Simulation summary

According to HSE06@PBE, TaSb2BiO10 (Cm) (at 8 gigapascals) has a calculated electronic band gap of 2.3 eV. At the DFT (LDA) level, BaGaSiF (P4/nmm) shows a calculated electronic band gap of 0.0 eV. According to r²SCAN+SOC, ScPt2Ag (P4/mmm) has a calculated electronic band gap of 0.0 eV. According to DFT (PBEsol), SnIn2Se2Te2 (Imm2) has a calculated electronic band gap of 0.0 eV.